hybrid DFT (HSE06) gives Co3PdNi2 (P-6m2) a net spin moment of 1.32 μB/atom.
DFT (PBEsol) gives rhombohedral Ni2PdPt(11-20) (R-3m, rhombohedral) (4.0 Å film) a net spin moment of 0.60 μB/atom.